Calculated properties

- wurtzite AlAs [P6_3mc]: RPBE+D3 softest optical mode frequency at q = 0 (negative if unstable) 68.89 cm⁻¹
- AuNi7 [Fm-3m]: PBEsol softest optical mode frequency at q = 0 (negative if unstable) 104.7 cm⁻¹
- InGaN2 [P3m1], -1.5% uniaxial strain along [11-20], other dimensions held: GFN1-xTB (tight binding) softest optical mode frequency at q = 0 (negative if unstable) 78.25 cm⁻¹
- PtCoRuSi6 [I4mm]: PET-OMat-S (machine-learned potential) softest optical mode frequency at q = 0 (negative if unstable) 86.98 cm⁻¹
- TaRbO3 [Amm2]: PBE softest optical mode frequency at q = 0 (negative if unstable) 59.64 cm⁻¹, relative permittivity εr (electronic contribution, averaged over directions) 5.122, n∞ (orientational average) 2.263
- wurtzite ZnTe [P6_3mc]: PBEsol softest optical mode frequency at q = 0 (negative if unstable) 39.02 cm⁻¹
- ZrTa5C6 [P2/m]: PET-OMAD-S (machine-learned potential) softest optical mode frequency at q = 0 (negative if unstable) 94.42 cm⁻¹
- WTi [Cmmm], shear strain of +3.6% between the [010] and [100] directions: PET-MAD-S 1.6 (machine-learned potential) softest optical mode frequency at q = 0 (negative if unstable) 142.7 cm⁻¹
- 2H-WTe2 [P63/mmc]: LDA softest optical mode frequency at q = 0 (negative if unstable) 26.41 cm⁻¹
- NiCoFe3 [Fmm2]: PET-OMat-S (machine-learned potential) softest optical mode frequency at q = 0 (negative if unstable) 47.04 cm⁻¹
- CaHBr [P4/nmm], -1% biaxial strain in the (001) plane: PBE+D3(BJ) softest optical mode frequency at q = 0 (negative if unstable) 82.79 cm⁻¹
- Mo2Te3S, atomically thin sheet, biaxial strain ε∥ = +2.4%: PBEsol softest optical mode frequency at q = 0 (negative if unstable) 83.19 cm⁻¹
- RbLi2CuO2 [I4mm]: MACE-MPA-0 (machine-learned potential) (remark: doubtful: it relaxed to a cell whose proportions differ from the given one's by over 8%) softest optical mode frequency at q = 0 (negative if unstable) 27.67 cm⁻¹
- CrCl3, atomically thin sheet: PBEsol softest optical mode frequency at q = 0 (negative if unstable) 106.9 cm⁻¹
- CaSrNCl [R3m]: PBEsol softest optical mode frequency at q = 0 (negative if unstable) 115.9 cm⁻¹
- CuS [P42/mmc]: PBE softest optical mode frequency at q = 0 (negative if unstable) 121.2 cm⁻¹